Computed values

Task: estimate the PBEsol result for S at the [0001] Σ13 (31-40) symmetric tilt grain boundary in hcp Ru (one segregated atom for every 0.83 nm² of boundary) (remark: the same calculation in r2SCAN missed its lab check).
Answer: minimum segregation energy over all sites, relative to a substitutional site in bulk Ru (negative if bound) -2.47 eV

Q: What does r2SCAN give for Ta at the coincidence interface of Ru(0001) with N-terminated wurtzite AlN(000-1) (substituting for Ru 1.0 Å from the interface plane, one solute atom per 0.76 nm², matched at 4:3 surface cells, rotated by 30°, AlN strained by 0.5% and 0.5%) (remark: not checked against measurements; an idealized interface, with no sites tried inside the AlN)?
A: The E_seg vs. substitutional solute in bulk Ru (E_seg < 0: segregation favored) is -0.55 eV.